Computed values

gaseous GeMe2(vinyl), name: dimethyl(vinyl)germanium; PBE0-D3(BJ)//ωB97X-D3(BJ) (remark: not checked against measurements); IP_vert 7.10 eV; adiabatic IE 6.21 eV; vertical first electron affinity 0.62 eV; adiabatic EA 1.23 eV; vertical detachment energy of the anion 1.78 eV
LaGa6 (P4/nbm), r2SCAN structure; r2SCAN + Boltzmann transport with a constant mean free path (remark: this method missed its lab check; so anisotropic that a polycrystal's value can lie far from the mean); Hall carrier concentration nH at 295 K (from the magnitude of the mean RH) 0.677 ×10²² cm⁻³; Hall mobility at 295 K normalized to a 1 nm mean free path 3.18 cm2/V·s